rev-vdW-DF2 predicts that CH3CCHC adsorbed on Ni/Si-terminated NiSi(010) (axes b < a < c) has a shortest bond from adsorbate C to surface Si of 1.88 Å, a shortest bond from adsorbate C to surface Ni of 2.10 Å, a longest C-C bond length within the adsorbate of 1.51 Å and a C-H bond length within the adsorbate of 1.10 Å.
rev-vdW-DF2 predicts that cyclo[CCHCHCHCHCH]/MoSi2(10-11) (hexagonal, Si termination) has a shortest bond from adsorbate C to surface Si of 1.88 Å and a longest C-C bond length within the adsorbate of 1.41 Å.
rev-vdW-DF2 gives cyclo[C(CCH3)CCHCHCH] adsorbed on Si-terminated CoSi2(111) a shortest bond from adsorbate C to surface Si of 1.88 Å, a shortest bond from adsorbate C to surface Co of 2.12 Å and a longest C-C bond length within the adsorbate of 1.52 Å.